Computed values

Y2Co3AlGe4 in P-4m2, neutral Ge-on-Co antisite (5-fold site), 30-atom cell by DFT-LDA => mean density of states in a window of roughly ±0.4 eV centred on EF 0.560 states/eV per atom, total spin magnetic moment of the cell 0.000 Bohr magnetons, largest single-site spin moment (m_max) 0.000 Bohr magnetons
MgLaAg in P31m, #157 by AM05 => mean density of states in a window of roughly ±0.4 eV centred on EF 0.967 states/eV per atom
Zr₆IrSn₂ in P6̄2m, #189, Ga at the Sn position, 1 out of 6 by r2SCAN+SOC => mean density of states in a window of roughly ±0.4 eV centred on EF 0.926 states/eV per atom
CrB-type NiB by HISS => mean density of states in a window of roughly ±0.4 eV centred on EF 0.178 states/eV per atom
CuInSn in F4̄3m, #216, Ga at the In position, dopant: Ga, 12.5% by DFT (r2SCAN) (remark: doubtful) => mean density of states in a window of roughly ±0.4 eV centred on EF 0.285 states/eV per atom
Y₂Pd₅Si₂ in P4/mmm, #123 by r2SCAN+SOC => mean density of states in a window of roughly ±0.4 eV centred on EF 0.325 states/eV per atom
La₂Cu₂O₅ in Pbam, #55, Zn at the Cu position, 1 out of 8 by optB88-vdW => mean density of states in a window of roughly ±0.4 eV centred on EF 0.228 states/eV per atom
β-Nb₂C in P3̄1m, #162, Lu at the Nb position, 1 out of 18 by DFT (r2SCAN) => mean density of states in a window of roughly ±0.4 eV centred on EF 0.516 states/eV per atom
AuIn₂ in I4/mcm, #140 by HSE03 (remark: doubtful) => mean density of states in a window of roughly ±0.4 eV centred on EF 0.300 states/eV per atom
TiFe₇ in Im3̄m, #229, neutral Fe vacancy defect (next to 8 Fe), 32-atom host supercell by DFT (r2SCAN) (remark: doubtful) => mean density of states in a window of roughly ±0.4 eV centred on EF 0.678 states/eV per atom, electron spin polarization in an energy window around EF -49.11 %, total spin magnetic moment of the cell 61.16 Bohr magnetons, largest single-site spin moment (m_max) 2.776 Bohr magnetons
Sc₄BiSe₃ in Pmmm, #47, neutral Sc on the Bi site, 32-atom host supercell by DFT (r2SCAN) => mean density of states in a window of roughly ±0.4 eV centred on EF 0.648 states/eV per atom
CrRu3 in Imm2, neutral Ru-on-Cr antisite, 36-atom cell by TM => mean density of states in a window of roughly ±0.4 eV centred on EF 0.959 states/eV per atom